Simulation summary

DFT-PBE gives HoFe8Pb3 in C2/c a lattice parameter a of 6.958 angstrom, a cell length b of 15.92 angstrom, a unit cell dimension c of 7.936 angstrom and a ∠(a, c) of the conventional cell of 114.5 °.

DFT-HSE06 predicts that pyrochlore La2O7Zr2 ([001] axis strained uniaxially by +1.5%) has a calculated bandgap energy of 5.56 eV.

SevenNet-0 (machine-learned potential) predicts that AsNbPRb2 in #71 has a mean atomic volume of 30.6 A^3/atom.

DFT-PBEsol gives AlLa3N in #221 (constrained to the Er3AlN lattice) a density of electronic states g(E) within roughly 0.2 eV on either side of the Fermi level of 0.496 states/eV per atom.

PET-OMAD-S+D3(BJ) (machine-learned potential) predicts that O1-NiO2 in #164 (biaxially strained by +1.5% in the (0001) plane) (remark: without LO-TO splitting) has a highest Γ-point phonon frequency of 625 cm^-1.

DFT-HSE06 gives BaO6PbTi2 in #225 a calculated lowest direct band-gap energy E_dir of 3.290 eV.

DFT-PBE predicts that Cu2FN in #115 (uniaxially strained by +3.6% along [110], zero transverse strain) has a density of electronic states g(E) within roughly 0.2 eV on either side of the Fermi level of 0.352 states/eV per atom, a mean Fermi speed of 3.335 10⁵ m/s, a strain energy per atom of 4.773 meV per atom and a σ_uniaxial (tensile > 0) of 3.695 GPa.

AM05 predicts that C4Si3Ta in #8 (biaxially strained by +1.5% in the (100) plane) has a calculated bandgap energy of 0.00 eV.

DFT-r2SCAN predicts that AgInIr4O8 in #216 has a density of electronic states g(E) within roughly 0.4 eV on either side of the Fermi level of 0.250 states/eV per atom.

PET-OMAD-S (machine-learned potential) gives PbSb2Si in #160 (remark: doubtful: it includes the strain energy of another functional's geometry) an E_f of 0.26 eV atom⁻¹.

DFT-PBE predicts that O6Pb2RuSn in #87 has a volumetric mass density of 9.048 g/cc, an avg. NN distance r_NN of 2.143 angstrom, a lattice parameter a of 5.686 angstrom, a unit cell dimension c of 8.290 angstrom and an average nearest-neighbor distance at the 8-coordinate Pb site of 2.721 angstrom.

PET-OMat-S (machine-learned potential) predicts that Ru3Si2Th in #191 (biaxially strained by +3% in the (11-20) plane) has a mean atomic volume of 17.1 A^3/atom.